{"formula": "N2O* → N2* + O* on EtCp-precovered Ir(111) (1.9 EtCp/nm²)", "case": "1.61 nm² cell", "xc": "RPBE//rev-vdW-DF2", "remark": "no saddle was found on the path; the clean surface's cell may differ in width", "peak energy shift ΔE_peak vs. the clean surface (proposed path, gas-referenced energies) [eV]": 0.04}
{"formula": "tetragonal Al3Os2", "sg": "I4/mmm", "case": "freestanding nanowire (growth direction [110], diameter 0.77 nm), 15 atoms per repeat, as Al9Os6", "xc": "PBEsol on rescaled r2SCAN geometries", "remark": "this method missed its lab check on elements' work functions", "work function Φ [eV]": 4.44}
{"formula": "Ge", "sg": "Fd-3m", "case": "ordered substitutional alloy with Sn occupying 1/16 of the Ge sites, neutral Ge15Sn cell of symmetry F-43m, in shear on (111) along [11-2], other stresses relaxed", "xc": "DFT (PBEsol)", "remark": "not checked against measurements; earlier instabilities weren't tested", "theoretical strength in shear τ_th (first local maximum of the Cauchy stress) [GPa]": 4.24, "engineering shear strain at peak shear stress [%]": 24.5, "relative change in theoretical shear strength compared with the undoped material [%]": -10.4}
{"formula": "ZnO:Be (P6₃mc) with [Be] = 5.9×10²⁰ cm⁻³ (1.39% of Zn sites)", "case": "periodic array of neutral dopants, at the undoped r2SCAN lattice, no spin-orbit coupling", "xc": "LAK on r2SCAN geometries", "remark": "not checked against measurements", "dopant scattering strength for electrons 0.54 eV from the band edge at scattering vector 0.40 Å⁻¹, as rms matrix element times cell volume [eV Å³]": 47}
{"formula": "wurtzite GaN", "case": "arsenic–manganese complex (As_{N}–Mn_{Ga}), in its lowest form at each charge", "xc": "DD-r2SCAN", "remark": "not checked against measurements", "lowest of the three principal elastic dipole components, charge -1, Fermi level pinned to the VBM (positive = lattice dilation) [eV]": 25.8, "intermediate principal double-force moment of the defect (elastic dipole, positive = expansive), charge -1, Fermi level at the top of the valence band [eV]": 26.8, "elastic dipole tensor, max. principal value (q = -1, E_F at VBM, > 0 for expansion) [eV]": 26.8}
{"formula": "T-phase (P42/nmc) ZrO2 (101) film with 6 layers of metal ions and vacuum on both sides", "case": "indexed on a 3.6 × 3.6 × 5.2 Å cell, bare, doped with 1 Al for Zr and 1 F for O per 45 Å² cell, dopants in the outermost cation layer", "xc": "r2SCAN+rVV10", "remark": "not checked against measurements", "dopant-induced mean bond-vector change of cation layer 1 (layers counted from the face near the dopants) [Å]": 0.44, "dopant-induced mean bond-vector change of cation layer 2 (layers counted from the face near the dopants) [Å]": 0.15, "dopant-induced mean bond-vector change of cation layer 3 (layers counted from the face near the dopants) [Å]": 0.04, "dopant-induced mean bond-vector change of cation layer 4 (layers counted from the face near the dopants) [Å]": 0.01, "dopant-induced mean bond-vector change of cation layer 5 (layers counted from the face near the dopants) [Å]": 0.02, "dopant-induced mean bond-vector change of cation layer 6 (layers counted from the face near the dopants) [Å]": 0.05}
{"formula": "hexagonal InN", "sg": "P63mc", "case": "wurtzite structure, in tension along [2-1-10], other stresses relaxed", "xc": "DFT (r2SCAN)", "initial modulus of elasticity [GPa]": 158}
{"formula": "rhombohedral perovskite AlLaO3", "case": "bismuth incorporated on the aluminum sublattice", "xc": "DFT (r2SCAN)", "nearest-neighbour Bi–O distance, charge state +2 [Å]": 2.03, "Bi off-site displacement, q = +2 [Å]": 0.00, "nearest-neighbour Bi–O distance, charge state 0 [Å]": 2.18, "Bi off-site displacement, q = 0 [Å]": 0.02}
{"formula": "monoclinic Al7ScN8", "sg": "Cm", "case": "barium incorporated on the aluminum sublattice, an ordered alloy, on the 2a site with 4 N neighbours at a mean 1.91 Å", "xc": "hybrid DFT (HSE06)", "remark": "a lower state may be missing; the host's gap may be too narrow; not checked against measurements", "charge-state transition level (2+/+) referenced to the VBM [eV]": 0.53, "charge-state transition level (2+/+) under the CBM [eV]": 4.82, "charge-state transition level (+/0) referenced to the VBM [eV]": 0.86, "donor ionization energy (+/0) [eV]": 4.48, "acceptor ionization energy (0/−) [eV]": 1.43, "charge-state transition level (0/−) under the CBM [eV]": 3.92}
{"formula": "Lu in place of Hf at the 180° domain wall on (010) in polar orthorhombic (Pca21) Hf0.5Zr0.5O2", "case": "with the tetragonal pattern reversed and the polar layers in register, which is locally Pbca, cations ordered in planes that alternate along c, charge -1, defect at (0, 0, 0) of the non-polar parent's cell, one defect per 53 Å² of wall, wall moving with oxygen crossing the cation plane", "xc": "r2SCAN on r2SCAN+rVV10 geometries", "remark": "not checked against measurements", "domain-wall propagation barrier in the absence of the defect, at equal wall area [eV]": 0.774}
{"formula": "a-InGaZnO (In:Ga:Zn = 1:4:1)", "case": "In atom (neighbours O at 2.03, 2.13, 2.22, 2.26, 2.41 and 2.41 Å; nearest metal Ga at 3.00 Å), defect-free, quenched sample 4", "xc": "HSE06 ΔSCF on r2SCAN geometries", "remark": "not checked against measurements; a learned potential made the glass", "In 3d core-level binding energy shift relative to the In average in the defect-free film [eV]": 0.41}
{"formula": "clean Al(111) surface", "case": "band of the Al-C stretch of CH3 bonded to Al (one mode per cell) at the reacting site after the step SiMe3* → SiMe2* + Me* (earlier: SiMe3(NMe2) dissociates at its bond to NMe2), 1.1 nm² cell", "xc": "r2SCAN+rVV10", "remark": "not checked against measurements; the product may have lower forms", "IR intensity per cell with the field normal to the surface [km/mol]": 3.3}
{"formula": "initially bare monoclinic WO3(001), after replacing 5.5 O per nm² by 2 F each", "case": "reaction O(surface) + F2(g) → 2 F(surface) + 1/2 O2(g), 1.08 nm² cell", "xc": "rev-vdW-DF2//r2SCAN+rVV10", "remark": "not checked against measurements; a rebuilt layer, which a real surface needn't reach", "mean energy change of the reaction on going from zero to this coverage [eV]": -3.56}
{"formula": "zinc-blende ZnSe", "sg": "F-43m", "case": "V_Se, charge +2, no free-carrier scattering, 1e20 defects/cm³, 300 K, relaxation-time approximation", "xc": "r2SCAN + T-matrix and Boltzmann transport", "remark": "this method missed its lab check on dopants that give free carriers; the defect's scattering is probably a little low; a lower structure may have been missed; this charge state may not be the stable one", "ν at 50% cumulative κ_L [THz]": 1.1, "phonon mean-free-path threshold below which 50% of heat conduction occurs [nm]": 110}
{"formula": "the aqueous cleavage of the Ge-Ge bond of Ge(GeH3)(OH)F-GeH3 (a cluster model of germanium) by HF2⁻", "case": "3 further explicit waters, etchant at 1 mol/L, associative path", "xc": "r2SCAN-D4/SMD//B3LYP-D4", "remark": "this method missed its lab check; the change with temperature is unreliable; ωB97M-V's barriers for Ge and SiGe are far above those from measured etch rates", "log10 of the Eyring rate constant per bond (s⁻¹) at 80 °C and 1 M etchant": -6.0}
{"formula": "bimolecular gas-phase exchange Pt(CH2CHCH2)2 + GeH4 → PtH(CH2CHCH2) + GeH3CH2CHCH2", "xc": "PBE0-D3(BJ)//ωB97X-D3(BJ)", "remark": "not checked against measurements", "enthalpy of the singlet transition state for step 1 of 2 relative to the separated reactants at 298 K [kJ/mol]": 26.6}